Simulation summary

When TaCl5* + Al* → TaCl4* + AlCl* on Al-terminated Al3Ta(110) is calculated with harmonic transition-state theory on r2SCAN+rVV10//rev-vdW-DF2 (remark: the same calculation in rev-vdW-DF2 missed its lab check on barriers; a lower path, on which other bonds change too, may exist), the log10 of the forward rate constant in s⁻¹ (200 °C, per site at unit coverages) is 1.0, the log10 of the forward rate constant in s⁻¹ (300 °C, per site at unit coverages) is 3.1 and the log10 of the forward rate constant in s⁻¹ (400 °C, per site at unit coverages) is 4.6.
When the reaction H2* + O* → OH* + H* on Si-terminated tetragonal WSi2(112) is calculated with harmonic transition-state theory on optB88-vdW//rev-vdW-DF2 (remark: the same calculation in rev-vdW-DF2 missed its lab check on barriers; the surface itself rearranges), the log10 of the forward rate constant in s⁻¹ (200 °C, per site at unit coverages) is 1.1, the log10 of the forward rate constant in s⁻¹ (300 °C, per site at unit coverages) is 2.5, the log10 of the forward rate constant in s⁻¹ (400 °C, per site at unit coverages) is 3.5 and the log10 of the backward rate constant in s⁻¹ (300 °C, per site at unit coverages) is -1.4.
We ran harmonic transition-state theory on optB88-vdW//rev-vdW-DF2 on SiHF* → SiH* + F* on Mo(110) (remark: the same calculation in rev-vdW-DF2 missed its lab check on barriers) and found that its log10 of the forward rate constant in s⁻¹ (200 °C) is 3.1, its log10 of the forward rate constant in s⁻¹ (300 °C) is 4.7, its log10 of the forward rate constant in s⁻¹ (400 °C) is 5.9 and its log10 of the backward rate constant in s⁻¹ (300 °C, per site at unit coverages) is 5.8.
We ran harmonic transition-state theory on r2SCAN+rVV10//rev-vdW-DF2 on the reaction Ni(Me-amd)* + O* → Ni(CH3NC(CH3)NCH2)* + OH* on Ni(111) (Me-amd: N,N'-dimethylacetamidinate) (remark: the same calculation in rev-vdW-DF2 missed its lab check on barriers) and found that its log10 of the forward rate constant in s⁻¹ (200 °C, per site at unit coverages) is 1.8, its log10 of the forward rate constant in s⁻¹ (300 °C, per site at unit coverages) is 3.7, its log10 of the forward rate constant in s⁻¹ (400 °C, per site at unit coverages) is 5.1 and its log10 of the backward rate constant in s⁻¹ (300 °C, per site at unit coverages) is 1.9.
When detachment of CH2CHCHCH2 from surface-bound Ru(CH2CHCHCH2), with both CH2CHCHCH2 and Ru staying adsorbed, on Ru(10-15) is calculated with harmonic transition-state theory on optB88-vdW//rev-vdW-DF2 (remark: the same calculation in rev-vdW-DF2 missed its lab check on barriers), the log10 of the forward rate constant in s⁻¹ (200 °C) is 5.0, the log10 of the forward rate constant in s⁻¹ (300 °C) is 6.4, the log10 of the forward rate constant in s⁻¹ (400 °C) is 7.4 and the log10 of the backward rate constant in s⁻¹ (300 °C, per site at unit coverages) is 5.1.
We ran harmonic transition-state theory on r2SCAN+rVV10//rev-vdW-DF2 on the reaction SiCl* + H* → HCl* + Si* on Co/Si-terminated CoSi(100) precovered with 16.2 Si per nm² (1.17 nm² cell) (remark: the same calculation in rev-vdW-DF2 missed its lab check on clean surfaces' barriers; the surface itself rearranges; the layer rearranges into a lower form than its reference; an adsorbed state may be short-lived; the barrier may be far too high, as the path may not begin at the reactant's lowest pose; the layer is metastable; the slab's lower magnetic state isn't used) and found that its log10 of the forward rate constant in s⁻¹ (200 °C, per site at unit coverages) is -16.5, its log10 of the forward rate constant in s⁻¹ (300 °C, per site at unit coverages) is -11.3 and its log10 of the forward rate constant in s⁻¹ (400 °C, per site at unit coverages) is -7.6.
We ran harmonic transition-state theory on rev-vdW-DF2 on dissociation of adsorbed SiI3 into SiI2* and I* on Si-terminated t-MoSi2(112) (tetragonal) (remark: this method missed its lab check on barriers) and found that its log10 of the forward rate constant in s⁻¹ (200 °C) is 10.7, its log10 of the forward rate constant in s⁻¹ (300 °C) is 11.2 and its log10 of the forward rate constant in s⁻¹ (400 °C) is 11.5.
We ran harmonic transition-state theory on r2SCAN+rVV10//rev-vdW-DF2 on splitting of chemisorbed CH3NH into adsorbed CH2NH and a hydrogen adatom on Si-terminated C54-type TiSi2(111) (remark: the same calculation in rev-vdW-DF2 missed its lab check on barriers) and found that its log10 of the forward rate constant in s⁻¹ (200 °C) is -0.5, its log10 of the forward rate constant in s⁻¹ (300 °C) is 1.8, its log10 of the forward rate constant in s⁻¹ (400 °C) is 3.4 and its log10 of the backward rate constant in s⁻¹ (300 °C, per site at unit coverages) is 3.9.
We ran harmonic transition-state theory on r2SCAN+rVV10//rev-vdW-DF2 on the conversion of surface-bound H2 to 2 H adatoms on the Ir(111) facet with an EtCp surface density of 1.2 per nm² (in-plane cell area 1.61 nm²) (remark: the same calculation in rev-vdW-DF2 missed its lab check on clean surfaces' barriers; the saddle is mainly another motion than the bond's breaking) and found that its log10 of the forward rate constant in s⁻¹ (200 °C) is 11.7, its log10 of the forward rate constant in s⁻¹ (300 °C) is 11.8, its log10 of the forward rate constant in s⁻¹ (400 °C) is 11.9, its log10 of the backward rate constant in s⁻¹ (300 °C, per site at unit coverages) is 6.3 and its log10 of the reaction probability per collision from the gas (300 °C, if the layer doesn't block it) is -0.4.
We ran harmonic transition-state theory on r2SCAN+rVV10//rev-vdW-DF2 on the elementary step CH3O* → HCHO* + H* on β-Mo2N(001) (Mo/N termination) (remark: the same calculation in rev-vdW-DF2 missed its lab check on barriers) and found that its log10 of the forward rate constant in s⁻¹ (200 °C) is 5.1, its log10 of the forward rate constant in s⁻¹ (300 °C) is 6.3, its log10 of the forward rate constant in s⁻¹ (400 °C) is 7.2 and its log10 of the backward rate constant in s⁻¹ (300 °C, per site at unit coverages) is 2.6.
When the reaction Rh(cod)(Cp)* + O* → Rh(cyclo[CCHCHCHCH])(cod)* + OH* on Rh(211) (cod: 1,5-cyclooctadiene) is calculated with harmonic transition-state theory on optB88-vdW//rev-vdW-DF2 (remark: the same calculation in rev-vdW-DF2 missed its lab check on barriers), the log10 of the forward rate constant in s⁻¹ (200 °C, per site at unit coverages) is 2.5, the log10 of the forward rate constant in s⁻¹ (300 °C, per site at unit coverages) is 4.5, the log10 of the forward rate constant in s⁻¹ (400 °C, per site at unit coverages) is 5.9 and the log10 of the backward rate constant in s⁻¹ (300 °C, per site at unit coverages) is -6.1.
We ran harmonic transition-state theory on optB88-vdW//rev-vdW-DF2 on the bond-breaking step that turns adsorbed AlHCl2 into adsorbed AlHCl plus chlorine adatom on Al/Co-terminated CoAl(110) (remark: the same calculation in rev-vdW-DF2 missed its lab check on barriers) and found that its log10 of the forward rate constant in s⁻¹ (200 °C) is 10.8, its log10 of the forward rate constant in s⁻¹ (300 °C) is 11.0, its log10 of the forward rate constant in s⁻¹ (400 °C) is 11.2, its log10 of the backward rate constant in s⁻¹ (300 °C, per site at unit coverages) is 9.4 and its log10 of the reaction probability per collision from the gas (300 °C) is 0.0.